Calculated properties

At the DFT-PBEsol level, ScPt₆In [P4/mmm, No. 123] shows a mean atomic volume of 15.7 Å^3/atom.
According to PET-OMat-S (machine-learned potential), SrCa₂As₂ [P3̄m1, No. 164] ((0001) plane strained biaxially by +2.4%) has a mean atomic volume of 31.6 Å^3/atom.
At the DFT-r2SCAN level, Mg₂Cd₂HgSe₅ [Imm2, No. 44] shows a mean atomic volume of 27.9 Å^3/atom.
According to BEEF-vdW, Ti₃TaAl₄ [C2/m, No. 12] has a mean atomic volume of 16.3 Å^3/atom.